DFT results

r2SCAN on HSE06 geometries gives a Pd_Sn center in rutile tin dioxide (charge +1, spin 1/2, about C2v symmetry, nucleus: Sn with 6 O at 2.05 to 2.10 Å, 5.49 Å from the atom with the most spin, mean of 2 alike) (remark: the isotropic part lacks core polarization) an isotropic ¹¹⁹Sn hyperfine coupling a of 40.6 MHz and an axial ¹¹⁹Sn hyperfine coupling b (A∥ = a + 2b) of 1.28 MHz.